DFT results

amorphous InGaZnO4 quenched at 270 K/ps, In atom (bonded to 6 O; 3.16 Å from the defect) at an O vacancy holding two H (charge 0; as two H on metals; the missing O was bonded to 1 In, 1 Ga and 2 Zn; nearest metals Ga at 1.9 Å, Zn at 2.1 Å, Zn at 3.1 Å, In at 3.3 Å and In at 3.4 Å) by HSE06 on r2SCAN geometries (remark: such values missed their lab check, which had only other elements; a learned potential made the glass; includes a lasting rearrangement of the glass) => nuclear quadrupole interaction constant C_Q(¹¹⁵In) -173 MHz
GaAl7N8 (#8), W-for-Al substitution (WAl), ordered alloy, Wyckoff position 4b, coordinated by 4 N at an average distance of 1.89 Å by HSE06 => emission linewidth at 300 K for electron capture by the +2 charge state 0.64 eV
B2 NiAl (Pm-3m) by rev-vdW-DF2 => ω_max (no LO–TO splitting) 362 cm^-1, zero-point energy 0.042 eV atom⁻¹, S_vib at 298 K per mole of formula units 53.2 J/(mol K)
reaction H2* → 2 H* on Si-terminated tetragonal MoSi2(112) precovered with 16.9 Si per nm², 1.24 nm² surface supercell by harmonic transition-state theory on RPBE//rev-vdW-DF2 (remark: the layer has a lower arrangement that the search missed; the surface itself rearranges; counts from the reactant's rearranged layer) => log10 of the reaction probability per gas-surface collision at 300 °C -8.6
CHCHCHC* dissociation to CCHCHC* + H* at the (111) surface of iridium by rev-vdW-DF2 (remark: not checked against measurements) => reaction energy at infinite separation of the adsorbed species -0.28 eV
amorphous In-Ga-Zn-O (In:Ga:Zn = 2:2:1), O atom (bonded to 2 In and 1 Ga; 3.91 Å from the defect) at interstitial H (charge -1; as a hydroxyl; nearest metals In at 2.6 Å, In at 2.6 Å, In at 2.7 Å, Ga at 2.8 Å and In at 2.8 Å) by r²SCAN (remark: such values missed their lab check; a learned potential made the glass; it may ionize in a larger cell; metals trap two of the electrons, and in HSE06 such forms are almost never as stable as charge +1) => ¹⁷O quadrupolar coupling constant C_Q 2.82 MHz, asymmetry parameter η of the electric field gradient tensor 0.36
baddeleyite-type HfO2, Mo-for-Hf substitution (MoHf), total magnetic moment 1 μB for q = +1 and 2 μB for q = 0 by HSE06 (remark: such energies were too low in their lab check) => Eem^vert (e⁻ capture, initial q = +1) 2.06 eV, vertical defect-to-conduction-band transition energy, initial charge 0 4.09 eV
α-cristobalite SiO2(101) with 4.9 single silanols per nm², reaction O-WF5* + H2O2 → O-WF4(OOH)* + HF (co-reactant's ligand exchange; following O-H* + WF6 → O-WF5* + HF; the grafted W is bonded to one O of the surface), 1.63 nm² cell by r2SCAN+rVV10 => ΔE_ZPE of the intrinsic activation barrier (adsorbed state → TS) -0.06 eV, ZPE correction to the apparent activation barrier, measured from the separated reactants 0.02 eV, change in zero-point energy on adsorption, before reaction 0.08 eV, ZPE contribution to the overall reaction energy, with reactants and products both at infinite separation -0.04 eV
interstitial Al in amorphous CaMgSi2O6, q = 0 e, averaged over the simulation cells by PBEsol on r2SCAN geometries (remark: not checked against measurements; a learned potential made the glass; charge or spin leaves the guest in some cells; a lower path may be missing) => activation barrier for moving 10 Å from the ground-state site 3.39 eV
Ru substituting for S in free-standing monolayer 2H-WS2 by HSE06 (remark: a hybrid suits the metal reservoir poorly; not checked against measurements) => formation energy when neutral (from hcp Ru and α-S) 4.33 eV
H-covered 2×2 AlN(0001) with adsorbed N adatoms, reaction Mg(C5H5)2(g) + H* → MgC5H5* + C5H6(g) (exchange with a surface group; the molecule's C atom bonds to the surface group's H atom, and the rest of the molecule stays on the surface) at a surface N adatom, surface cell area 1.00 nm² by transition-state theory on r2SCAN+rVV10 (remark: not checked against measurements; a higher saddle may lie on the way; the products lie above the transition state; the saddle covers only a later part of the step) => log10 kIS→TS (k in s⁻¹, IS = start of the path) at 1100 °C 8.6, log10 kIS→TS (k in s⁻¹, IS = start of the path) at 1350 °C 9.2, log10 kIS→TS (k in s⁻¹, IS = start of the path) at 1600 °C 9.7
CHC* + O* → C2* + OH* on Mo(321) by r2SCAN+rVV10//rev-vdW-DF2 (remark: not checked against measurements) => reaction energy at infinite separation of the adsorbed species 0.55 eV